Task: estimate the r²SCAN result for OsFe₃Sb₈ in No. 10 (remark: the magnetic order is undecided).
Answer: magnetic moment per atom 0.00 μ_B/atom

Task: estimate the r²SCAN result for TiTlF₄ in No. 123.
Answer: magnetic moment per atom 0.00 μ_B/atom

Q: What does r²SCAN give for VLi₂HO₂ in No. 164?
A: The magnetic moment per atom is 0.00 μ_B/atom.

Task: estimate the PBE0 result for ZrLaF₇ in No. 63.
Answer: magnetic moment per atom 0.00 μ_B/atom

Q: What does GGA-PBE give for Ti2NCl2 in P-3m1?
A: The magnetic moment per atom is 0.00 μ_B/atom.

Q: What does r²SCAN give for TiP₂Se₃S₃ in No. 146?
A: The magnetic moment per atom is 0.00 μ_B/atom.

Q: What does r2SCAN+rVV10 give for ordered Mg₀.₄Cd₀.₆S in No. 156?
A: The magnetic moment per atom is 0.00 μ_B/atom.

Task: estimate the r2SCAN+rVV10 result for Lu₂Rb₂TeS₃ in No. 160.
Answer: magnetic moment per atom 0.00 μ_B/atom

Task: estimate the GGA-PBE result for Na₃BS₃ in No. 2.
Answer: magnetic moment per atom 0.00 μ_B/atom

Task: estimate the r2SCAN+rVV10 result for Al₂HgTe₄ in No. 11.
Answer: magnetic moment per atom 0.00 μ_B/atom

Task: estimate the HSE result for AuBa₂O₂I in No. 166.
Answer: magnetic moment per atom 0.00 μ_B/atom

Q: What does GGA-PBE give for NbWNi2B2 in P21/m?
A: The magnetic moment per atom is 0.00 μ_B/atom.